[LDA] Sn-substituted anatase TiO2 (1 Sn on Ti sites per 8 formula units), stress-free, space group P-42m (remark: not checked against measurements): calculated E_gap = 2.16 eV
[r²SCAN+rVV10] amorphous Si46N32C26H28 (SiCN:H, [H] = 21 at.%), one CH4 molecule, at one cell's lowest site, centred 2.16 Å from the nearest atom of the undisturbed glass, closest contact H to H 1.79 Å, at rest (remark: the glass is a bond-switching model; for the intact gas, which may also react with the glass): 13th largest harmonic wavenumber of the guest species with the host immobilized = 250 cm^-1, 14th largest harmonic wavenumber of the guest species with the host immobilized = 220 cm^-1, 15th largest harmonic wavenumber of the guest species with the host immobilized = 190 cm^-1
[harmonic transition-state theory on r²SCAN+rVV10//rev-vdW-DF2] AlH(CH3)2F* + TaF4* → Ta(CH3)F4* + AlH(CH3)F* on Al3Ta(110) (Al termination) (remark: the same calculation in rev-vdW-DF2 missed its lab check on barriers): log10 of the forward rate constant in s⁻¹ at 200 °C, per site at unit coverages = -2.9, log10 of the forward rate constant in s⁻¹ at 300 °C, per site at unit coverages = -0.6, log10 of the forward rate constant in s⁻¹ at 400 °C, per site at unit coverages = 1.0, log10 of the site-normalized backward rate constant in s⁻¹ at unit coverages, 300 °C = -1.2
[r²SCAN+rVV10] perovskite SrTiO3 with 2 Al substituting for Ti and 1 O vacancy per 8 formula units, lowest arrangement found, stress-free, space group Amm2 (remark: not checked against measurements; its symmetry isn't settled): maximum displacement of oxygen atoms from their ideal sites = 0.14 Å
[r²SCAN+rVV10+SOC] vacancy of P in free-standing monolayer phosphorene (remark: depends on the cell's size; such values missed their lab check): E(+1/0) - E_VBM = -0.43 eV, E_CBM - E(+1/0) = 1.46 eV, ε(+1/0) vs. vacuum = -5.62 eV
[LAK on r²SCAN geometries] low-density amorphous InGaZnO4 (5.53 g/cm³), O atom (bonded to 1 In, 1 Ga and 1 Zn; 3.26 Å from the defect) at an O vacancy (charge +2; the missing O was bonded to 1 In, 1 Ga and 1 Zn; nearest metals Zn at 2.4 Å, In at 2.5 Å, Ga at 2.7 Å, Zn at 3.0 Å and In at 3.2 Å) (remark: such values missed their lab check; a learned potential made the glass): C_Q (e²qQ/h) of ¹⁷O = 5.22 MHz
[PBEsol on HSE06 geometries] β-trisilicon tetranitride, point defect Si_i, charge +3, spin 1/2, about Cs symmetry, nucleus: N with 3 Si at 1.74 Å, 3.36 Å from the atom with the most spin: a_iso(¹⁴N) = 2.15 MHz, axial part b of the ¹⁴N hyperfine interaction (A∥ = a_iso + 2b) = 1.99 MHz, quadrupolar coupling constant CQ for nitrogen-14 = -1.93 MHz, net unpaired spin inside the atomic Voronoi polyhedron = 0.044 electrons
[r²SCAN on r²SCAN+rVV10 geometries] methylated silica glass (SiCOH) with three Si atoms for every two methyl groups (simulation cell Si27C18O45H54), one CO2 molecule, at one cell's lowest site, centred 2.6 Å from the nearest atom of the undisturbed glass, closest contact O to H 2.51 Å (remark: not checked against measurements; the glass is a bond-switching model): solution energy (relative to the free gas, negative if bound) = -0.05 eV
[r²SCAN+rVV10] Pt6 cluster adsorbed on monolayer MoS2, unreacted with the surface (remark: this method missed its lab check): energy of the heaped or upright form less the flat-lying form = -1.21 eV
[GGA-PBEsol] adsorbed Pt cluster of size n = 2 on Mo(110), unreacted with the surface (remark: the same calculation in r2SCAN+rVV10 missed its lab check): energy of the heaped or upright form less the flat-lying form = 3.71 eV
[ωB97X-D3(BJ)] the gas-phase abstraction TiCl4 + CH3 → TiCl3 + CH3Cl: ΔSr(T = 298 K, P = 1 bar) = 21.8 J/(mol K), vibrational zero-point term in ΔrH = 16.4 kJ/mol
[harmonic transition-state theory on optB88-vdW//rev-vdW-DF2] SiHI* → SiI* + H* step on the Si-terminated RhSi(011) slab (MnP prototype, axes b < a < c) (remark: the same calculation in rev-vdW-DF2 missed its lab check on barriers): log10 k_fwd (s⁻¹) at 200 °C = 10.0, log10 k_fwd (s⁻¹) at 300 °C = 10.5, log10 k_fwd (s⁻¹) at 400 °C = 10.8, log10 of the site-normalized backward rate constant in s⁻¹ at unit coverages, 300 °C = 11.3
[r²SCAN+rVV10//rev-vdW-DF2] cyclo[CH2CH2CH2CH2CHCH] adsorbed on Ru/Si-terminated CsCl-type RuSi(110) (remark: the same calculation in rev-vdW-DF2 missed its lab check on binding energies): ΔG of adsorption at 200 °C and a pressure of 10 Pa, harmonic adsorbate model = 0.26 eV, ΔG of adsorption at 300 °C and a pressure of 10 Pa, harmonic adsorbate model = 0.52 eV, ΔG of adsorption at 400 °C and a pressure of 10 Pa, harmonic adsorbate model = 0.78 eV
[PBEsol ΔSCF on r²SCAN+rVV10 geometries] clean InP(110) slab, O atom (bonded to H and C, and to In of the surface) of intact adsorbed EtOH, coverage 0.68 per nm² (remark: its lab check passed, but had no case like this): binding energy Eb of the oxygen 1s level with respect to the vacuum level of the surface without adsorbates (calibrated to one measured line) = 538.02 eV
[RPBE//rev-vdW-DF2] CO2(a) → CO(a) + O(a) on the Si-terminated (111) face of NiSi2 (remark: not checked against measurements): reaction energy with each species adsorbed separately = 0.30 eV
[rev-vdW-DF2//r²SCAN+rVV10] F-terminated α-Al2O3(0001) (10.2 F/nm²), reaction AlI* + F* + HI(g) → AlI2* + HF(g) at a top Al atom (originally bonded to 3 F and 3 O), in a rebuilt form of the surface, 1.37 nm² cell (remark: not checked against measurements; a state may be metastable; the starting site has a lower form; the surface has many rebuilt forms, and lower ones may exist): reaction energy of the ligand's uptake = 0.36 eV
[B3LYP-D4/C-PCM with no outer waters] C3H3N2⁻(aq), singlet; ligand, in any protonation state: imidazole: highest vibrational wavenumber in the harmonic approximation = 3208 cm^-1
[scalar-relativistic ωB97M-V] an isolated pair of neutral Al and Rh atoms, lowest electronic state found, relative to the separate atoms (remark: not checked against measurements): interatomic potential energy U(r) at r = 1.8 Å = -1.830 eV, interatomic potential energy U(r) at r = 2 Å = -2.988 eV
[r²SCAN+SOC] FeB-type hafnium monosilicide, r2SCAN structure, axes b < c < a: (ρ₀λ)_a, constant mean free path = 39.7 ×10⁻¹⁶ Ω m², (ρ₀λ)_b, constant mean free path = 35.2 ×10⁻¹⁶ Ω m², ρ₀λ product along c (constant mean free path approximation) = 47.7 ×10⁻¹⁶ Ω m², resistivity-mean free path product ρλ in the constant-λ approximation (from the orientationally averaged conductivity) = 40.2 ×10⁻¹⁶ Ω m²
[r²SCAN on r²SCAN+rVV10 geometries] (2×1)-reconstructed Si(100) surface with each dimer atom capped by one Cl, surface Si atom (bonded to Cl and 2 Si, and to F of the adsorbate; 1.7 Å below the adsorbate-free surface's top heavy atom; one of 2 alike) beside reacted F2 (split into 2 × F (on Si)), coverage 0.85 per nm² (remark: other products may be lower): Bader charge on Si in the ground state = 1.52 e, q_Bader(Si) with the core hole (hole charge included) = 0.79 e, full span of initial-state Si 2p3/2 XPS shifts within the set of like atoms (highest − lowest) = 0.20 eV
[HSE06-D3(BJ)//r²SCAN+rVV10] otherwise clean GaAs(001)-c(4×4)α, reaction AsH3(g) + CH3* → AsH2* + CH4(g) (exchange with a surface group; the molecule's H atom bonds to the surface group's C atom, and the rest of the molecule stays on the surface) at a surface Ga atom, a neighbouring As bears H, the dimer is the middle one of its block, 1.28 nm² cell (remark: not checked against measurements): transition-state energy relative to the adsorbed state = 1.42 eV, TS energy vs. separated reactants = 0.71 eV, reverse activation energy from the adsorbed products = 1.02 eV
[DD-r²SCAN] 4H-carborundum, point defect B_i, net spin 1 μB at charge 0 and 0 μB at charge -1 (remark: one charge is never the lowest (negative U); such values missed their lab check): E_rel (q = 0, from the q = -1 geometry) = 0.75 eV, electron–phonon coupling strength (Huang–Rhys factor) in charge state 0, from the geometry of charge state -1 = 20, energy of the effective phonon mode at charge 0, 1D configuration coordinate for the 0/-1 transition = 35 meV, E_rel (q = -1, from the q = 0 geometry) = 1.00 eV, electron–phonon coupling strength (Huang–Rhys factor) in charge state -1, from the geometry of charge state 0 = 14, energy of the effective phonon mode at charge -1, 1D configuration coordinate for the 0/-1 transition = 66 meV
[r²SCAN] Hf0.5Zr0.5O2:Sc (Pca2₁, 6.25% cation-site substitution, 1.56% of O sites vacant for charge balance), clamped to the polar phase's (001) plane at -3% biaxial strain, in its own lowest orientation, one quasi-random Hf15Zr15Sc2O63 cell (remark: not checked against measurements): calculated E_gap (counting any defect levels) = 3.98 eV
[r²SCAN+rVV10 on r²SCAN geometries] an extra La atom in amorphous Al2O3, Fermi level at mid-gap (remark: not checked against measurements; a learned potential made the glass): most stable charge state = 3 e